Simulation summary

MnFeZrGe2 in I-4m2, at 1.5 GPa by GGA-PBEsol → density of states N(E) averaged over approximately E_F ± 0.2 eV 0.649 states/eV per atom, spin polarisation near the Fermi level -31.27 %, largest atomic spin magnetic moment 2.234 μB
Ga1 Ru2 Sc3 in P4/mmm by r²SCAN → density of states N(E) averaged over approximately E_F ± 0.2 eV 0.465 states/eV per atom
Co3 Cu1 Ta1 Ti1 in R3m by GGA-PBEsol → density of states N(E) averaged over approximately E_F ± 0.2 eV 1.243 states/eV per atom
AuBiS in P1, on the lattice of CuBiS by r²SCAN → density of states N(E) averaged over approximately E_F ± 0.2 eV 0.032 states/eV per atom
CdSe (cadmium(II) selenide) in P3121 by WC → density of states N(E) averaged over approximately E_F ± 0.2 eV 0.013 states/eV per atom
Al2 C2 Cr1 Ta3 in P3m1, +2% biaxial strain parallel to (0001) by r²SCAN → density of states N(E) averaged over approximately E_F ± 0.2 eV 0.381 states/eV per atom, energy difference ΔE with respect to the unstrained lattice 12.10 meV per atom, direction-averaged in-plane stress σ_ip (positive for tension) 6.814 GPa
La3 S2 Te2 in C2/m by MS0 → density of states N(E) averaged over approximately E_F ± 0.2 eV 0.307 states/eV per atom
Hf1 Mo1 Pt1 S6 in P3m1 by r2SCAN+D3(BJ) → density of states N(E) averaged over approximately E_F ± 0.2 eV 0.165 states/eV per atom